Within r2SCAN, NaSr2GaP3 (space group C2/m) is found to have a DOS effective mass m_d* of the conduction band of 1.1 m_e, a N_C (300 K) of 2.7e+19 per cm³, an energy separation to the next conduction band of 0.68 eV, an effective mass of holes of 0.53 m_e, a m*_DOS,h of 1.0 m_e and a N_V (300 K) of 2.6e+19 per cm³. Within r²SCAN+rVV10, Rb2BiScTe4 (space group P2/m) is found to have a DOS effective mass m_d* of the conduction band of 1.6 m_e, a N_C (300 K) of 5.2e+19 per cm³, an energy separation to the next conduction band of 0.09 eV, an effective mass of holes of 1.4 m_e, a m*_DOS,h of 2.2 m_e and a N_V (300 K) of 8e+19 per cm³. Within r2SCAN, KTlBe2F8 (space group C2/m) is found to have a DOS effective mass m_d* of the conduction band of 1.7 m_e, a N_C (300 K) of 5.4e+19 per cm³, an energy separation to the next conduction band of 4.68 eV, an effective mass of holes of 11 m_e, a m*_DOS,h of 12 m_e and a N_V (300 K) of 9.9e+20 per cm³. Within r²SCAN+U, potassium iron(III) diphosphate (space group P21/c) is found to have a DOS effective mass m_d* of the conduction band of 24 m_e, a N_C (300 K) of 2.9e+21 per cm³, an energy of the next same-spin conduction band above the lowest conduction band of 0.00 eV, an effective mass of holes of 4.9 m_e, a m*_DOS,h of 4.4 m_e and a N_V (300 K) of 2.3e+20 per cm³. Within r²SCAN+rVV10, dirubidium tetrathiomolybdate (space group Pnma) is found to have a DOS effective mass m_d* of the conduction band of 1.2 m_e, a N_C (300 K) of 3.3e+19 per cm³, an energy separation to the next conduction band of 0.12 eV, an effective mass of holes of 1.7 m_e, a m*_DOS,h of 2.3 m_e and a N_V (300 K) of 8.6e+19 per cm³. Fr2H2Po (space group C2/c) was studied in r²SCAN+rVV10, where its DOS effective mass m_d* of the conduction band equals 1.8 m_e, its N_C (300 K) equals 5.9e+19 per cm³, its energy separation to the next conduction band equals 0.59 eV, its effective mass of holes equals 2.4 m_e, its m*_DOS,h equals 8.1 m_e and its N_V (300 K) equals 5.8e+20 per cm³. aurous sulfide (space group Pn-3m) was studied in r2SCAN, where its DOS effective mass m_d* of the conduction band equals 0.50 m_e, its N_C (300 K) equals 8.8e+18 per cm³, its energy separation to the next conduction band equals 0.00 eV, its effective mass of holes equals 1.5 m_e, its m*_DOS,h equals 3.9 m_e and its N_V (300 K) equals 1.9e+20 per cm³. BiRuO4 (space group P21/c) was studied in r2SCAN, where its DOS effective mass m_d* of the conduction band equals 2.5 m_e, its N_C (300 K) equals 9.9e+19 per cm³, its energy of the next same-spin conduction band above the lowest conduction band equals 0.00 eV, its effective mass of holes equals 2.4 m_e, its m*_DOS,h equals 5.2 m_e and its N_V (300 K) equals 3e+20 per cm³. Within r²SCAN+U, La2U2O7 (space group Fd-3m) is found to have a DOS effective mass m_d* of the conduction band of 0.40 m_e, a N_C (300 K) of 6.4e+18 per cm³, an energy of the next same-spin conduction band above the lowest conduction band of 0.77 eV, a separation between the spin-up and spin-down conduction band minima of 0.48 eV, an effective mass of holes of 5.9 m_e and a m*_DOS,h of 3.1 m_e. Within r²SCAN+rVV10, C14H28MnN2O12S2 (space group P-1) is found to have a DOS effective mass m_d* of the conduction band of 3.1 m_e, a N_C (300 K) of 1.4e+20 per cm³, an energy of the next same-spin conduction band above the lowest conduction band of 0.27 eV, a separation between the spin-up and spin-down conduction band minima of 0.00 eV, a m*_DOS,h of 13 m_e and a N_V (300 K) of 1.2e+21 per cm³. CsRbGa2Br8 (space group R-3) was studied in r²SCAN+rVV10, where its DOS effective mass m_d* of the conduction band equals 0.53 m_e, its N_C (300 K) equals 9.8e+18 per cm³, its energy separation to the next conduction band equals 0.41 eV, its effective mass of holes equals 7.2 m_e, its m*_DOS,h equals 9.0 m_e and its N_V (300 K) equals 6.7e+20 per cm³. Within r²SCAN+U, NiCr2O4 (space group I41/amd) is found to have a DOS effective mass m_d* of the conduction band of 3.0 m_e, a N_C (300 K) of 1.3e+20 per cm³, an energy of the next same-spin conduction band above the lowest conduction band of 0.06 eV, a separation between the spin-up and spin-down conduction band minima of 0.90 eV, an effective mass of holes of 2.5 m_e and a m*_DOS,h of 1.7 m_e.